Simulation summary

DFT (r2SCAN) predicts that RbBa2InS4 (Ama2) has a crystallographic density Dx of 4.35 g/cm3, an energy relative to the most stable decomposition products of 83 meV atom⁻¹ and an atomisation energy per atom of 4.10 eV per atom.

r²SCAN+rVV10 predicts that WSeS (Pnma) has a crystallographic density Dx of 8.35 g/cm3, an energy relative to the most stable decomposition products of 2 meV atom⁻¹ and an atomisation energy per atom of 5.49 eV per atom.

DFT (PBE) predicts that Ruddlesden–Popper K2NiF4 has a crystallographic density Dx of 3.23 g/cm3, an energy relative to the most stable decomposition products of -7 meV atom⁻¹ and an atomisation energy per atom of 3.96 eV per atom.

DFT (r2SCAN) gives Zn2TcO4 (Imm2) a crystallographic density Dx of 6.34 g/cm3, an energy relative to the most stable decomposition products of 17 meV atom⁻¹ and an atomisation energy per atom of 4.57 eV per atom.

DFT (PBE) gives antifluorite Na2O a crystallographic density Dx of 2.36 g/cm3, an energy relative to the most stable decomposition products of -331 meV atom⁻¹ and an atomisation energy per atom of 2.96 eV per atom. Experimentally, it has a density of 2.395 g/cm³ and a cohesive energy of 210 kcal/mol, or 3.04 eV per atom (298 K).

DFT (PBE) gives Fe2CoIr (Fm-3m) a crystallographic density Dx of 11.81 g/cm3, an energy relative to the most stable decomposition products of 77 meV atom⁻¹, an atomisation energy per atom of 5.55 eV per atom and a N(EF) of 1.00 per eV per atom.

DFT (PBE) gives Cs2NiVCl6 (I4/mmm) a crystallographic density Dx of 3.80 g/cm3, an atomisation energy per atom of 3.36 eV per atom and a N(EF) of 0.87 per eV per atom.

DFT (PBE) predicts that Ba3(BO3)P (P63/mmc) has a crystallographic density Dx of 4.59 g/cm3, an energy relative to the most stable decomposition products of -23 meV atom⁻¹ and an atomisation energy per atom of 5.36 eV per atom.

DFT (r2SCAN) predicts that BaNbS3 (P63/mmc) has a crystallographic density Dx of 4.56 g/cm3, an energy relative to the most stable decomposition products of 19 meV atom⁻¹, an atomisation energy per atom of 5.19 eV per atom and a N(EF) of 0.21 per eV per atom.

r²SCAN+rVV10 gives NaAgHg2F6 (R3) a crystallographic density Dx of 7.59 g/cm3, an energy relative to the most stable decomposition products of 38 meV atom⁻¹ and an atomisation energy per atom of 2.89 eV per atom.

DFT (r2SCAN) gives TmBiO3 (R3c) a crystallographic density Dx of 9.27 g/cm3 and an energy relative to the most stable decomposition products of 40 meV atom⁻¹.

DFT (r2SCAN) gives VIr2 (Pnma) a crystallographic density Dx of 17.43 g/cm3, an energy relative to the most stable decomposition products of 60 meV atom⁻¹, an atomisation energy per atom of 6.82 eV per atom and a N(EF) of 0.70 per eV per atom.

DFT (r2SCAN) gives Cu2ZnTcO6 (P-1) a crystallographic density Dx of 4.73 g/cm3, an energy relative to the most stable decomposition products of 87 meV atom⁻¹ and an atomisation energy per atom of 4.42 eV per atom.

r²SCAN+rVV10 gives WCS (Pmmn) a crystallographic density Dx of 7.80 g/cm3, an atomisation energy per atom of 6.20 eV per atom and a N(EF) of 0.036 per eV per atom.

DFT (r2SCAN) predicts that Rb2FeVO5 (P21) has a crystallographic density Dx of 3.46 g/cm3 and an atomisation energy per atom of 5.01 eV per atom.

r²SCAN+rVV10 gives Re3Se4Cl (P-1) a crystallographic density Dx of 8.49 g/cm3, an energy relative to the most stable decomposition products of -35 meV atom⁻¹ and an atomisation energy per atom of 5.09 eV per atom.

DFT (r2SCAN) predicts that NaMnP (P4/nmm) has a crystallographic density Dx of 3.22 g/cm3, an energy relative to the most stable decomposition products of -161 meV atom⁻¹ and an atomisation energy per atom of 3.28 eV per atom. As measured, NaMnP (P4/nmm) has a density of 3.13 g/cm³ (Cu2Sb type, measured density).

r²SCAN+U+rVV10 predicts that CrF2 (Pbcn) has a crystallographic density Dx of 4.00 g/cm3 and an energy relative to the most stable decomposition products of 27 meV atom⁻¹. As measured, CrF2 (monoclinic, P21/c) has a density of 3.79 g/cm³.

DFT (PBE) predicts that ilmenite-type LiAsO3 has a crystallographic density Dx of 4.31 g/cm3, an energy relative to the most stable decomposition products of -23 meV atom⁻¹ and an atomisation energy per atom of 4.34 eV per atom. As measured, LiAsO3 (C2/c) has a density of 3.66 g/cm³ (single crystal, pycnometry).

r²SCAN+D4 predicts that C2NS2 (P2/c) has a crystallographic density Dx of 1.97 g/cm3 and an energy relative to the most stable decomposition products of 306 meV atom⁻¹.

DFT (r2SCAN) gives NiRhBi (Pnma) a crystallographic density Dx of 12.44 g/cm3, an energy relative to the most stable decomposition products of 265 meV atom⁻¹, an atomisation energy per atom of 3.99 eV per atom and a N(EF) of 0.88 per eV per atom.

r²SCAN+U gives PbNiF4 (C2/c) a crystallographic density Dx of 7.06 g/cm3 and an energy relative to the most stable decomposition products of 15 meV atom⁻¹.

DFT (r2SCAN) gives CaBeSiO4 (I-4) a crystallographic density Dx of 2.92 g/cm3, an energy relative to the most stable decomposition products of 25 meV atom⁻¹ and an atomisation energy per atom of 6.31 eV per atom.

DFT (r2SCAN) gives CuCdVO4 (Cmcm) a crystallographic density Dx of 5.53 g/cm3, an energy relative to the most stable decomposition products of 26 meV atom⁻¹ and an atomisation energy per atom of 4.79 eV per atom.

DFT (r2SCAN) gives Y4Pt3Zn (Imm2) a crystallographic density Dx of 9.24 g/cm3, an energy relative to the most stable decomposition products of 23 meV atom⁻¹, an atomisation energy per atom of 5.46 eV per atom and a N(EF) of 0.65 per eV per atom.

DFT (r2SCAN) gives NaBaTaReO6 (F-43m) a crystallographic density Dx of 8.11 g/cm3, an atomisation energy per atom of 6.15 eV per atom and a N(EF) of 0.063 per eV per atom.

DFT (PBE) gives vacancy-ordered double perovskite Cs2PdCl6 (Fm-3m) a crystallographic density Dx of 3.29 g/cm3, an energy relative to the most stable decomposition products of -104 meV atom⁻¹ and an atomisation energy per atom of 2.78 eV per atom.

DFT (r2SCAN) gives KI (P-6m2) a crystallographic density Dx of 3.06 g/cm3, an energy relative to the most stable decomposition products of 48 meV atom⁻¹ and an atomisation energy per atom of 2.71 eV per atom. When KI (Fm-3m) is measured, the density is 3.13 g/cm³ (theoretical density) and the cohesive energy is 2.695 eV per atom (298 K).

r²SCAN+rVV10 gives ordered Hg0.5Zn0.5Te (I-42d) a crystallographic density Dx of 6.94 g/cm3, an energy relative to the most stable decomposition products of 3 meV atom⁻¹ and an atomisation energy per atom of 2.20 eV per atom.

DFT (PBE) predicts that Cs3K2NaTe3 (Amm2) has a crystallographic density Dx of 3.61 g/cm3, an energy relative to the most stable decomposition products of 28 meV atom⁻¹ and an atomisation energy per atom of 2.37 eV per atom.

DFT (r2SCAN) predicts that BaNiRuAs2 (P4/nmm) has a crystallographic density Dx of 7.12 g/cm3, an energy relative to the most stable decomposition products of 6 meV atom⁻¹, an atomisation energy per atom of 4.52 eV per atom and a N(EF) of 0.65 per eV per atom.

DFT (r2SCAN) predicts that NaScSnS4 (Pmma) has a crystallographic density Dx of 3.17 g/cm3 and an atomisation energy per atom of 4.23 eV per atom.